Simulation summary

Formula; Space group; Method; Computed band gap Eg [eV]
Eu2BiH; P4/nmm; r2SCAN+rVV10; 0.00
Sn5InLa2; Pbam, #55; DFT-r2SCAN; 0.00
ZnCdBa2O2Te2; P3m1, #156; DFT-HSE06; 2.68
CaLa2Te2; P4/mbm; DFT-HSE06; 0.00
Y2IrGa; P21/m; DFT-r2SCAN; 0.00
U2ThCs3Te6; C2/m, #12; DFT-HSE06; 0.00
AlSrLiSb2; P3m1, #156; DFT-HSE06; 0.44
PbCe4S8; C2/m; r2SCAN+rVV10; 0.00